Crystal; Space group; System; Method; Remark; Result; expt.
IrCoSi4; R-3m, rhombohedral; (11-20)-oriented surface, t_film = 5.8 Å; GGA-PBE; -; "mean distance to the closest neighbouring atom 2.311 Å; slab thickness between the outermost nuclei 3.843 Å; minimum nearest-neighbour distance 2.253 Å"; -
Ti2PtNiSi2; Pmn2_1, orthorhombic; -; GGA-PBEsol; -; heat of formation -1.0 eV per atom; -
ordered InP0.5As0.5; R3m, rhombohedral; (11-20)-oriented surface, t_film = 8.6 Å; PBE+D3(BJ); doubtful: it includes the strain energy of another functional's geometry; E_surf 0.7 J/m²; -
Ni3Ti-type HfPd3; -; (0001)-oriented surface, t_film = 16.3 Å; r²SCAN; doubtful; D(E) averaged from about 0.2 eV below to about 0.2 eV above EF 0.143 states/eV per atom; -
tungsten mononitride; P6_3/mmc, hexagonal; substitutional manganese on the tungsten site (Mn_W) (site 1 of 2), substitution level 1/16; r²SCAN+rVV10; doubtful: it includes the strain energy of another functional's geometry; substitution energy -0.7 eV; -
CdBiO2Cl; -; neutral cadmium monovacancy (V_Cd) in a sheet, 20-atom supercell; RPBE+D3; doubtful; IP 6.3 eV; -
α-tungsten silicide; -; (1 1 0)-oriented surface, t_film = 9.1 Å; LDA; doubtful: it includes the strain energy of another functional's geometry; E_surf 2.7 J/m²; -
K2Na3Ag3Se4; Cm; -; GGA-PBE; doubtful; mh* (harmonic average over directions) 0.844 m_0; -
Sn3Ge3SeS2Te3; Cm, monoclinic; (0 1 0)-oriented surface, t_film = 18.6 Å; r²SCAN; -; electron affinity χ 4.0 eV; -
rutile-type zirconium(IV) oxide; P4_2/mnm, tetragonal; -; GGA-PBEsol; -; "lattice parameter a 4.854 Å; unit-cell edge length c 3.243 Å"; -
gold; -; (3 1 1)-oriented surface, t_film = 6.2 Å; EAM (force field); -; E_surf 1.5 J/m²; Au (Fm-3m): mean surface energy 1.39 J/m² (at melting point)
NbPO5; P4/nmm; neutral Nb vacancy, 28-atom cell, from the pure elements; GGA-PBEsol; doubtful: it includes the strain energy of another functional's geometry; formation enthalpy 18.5 eV; -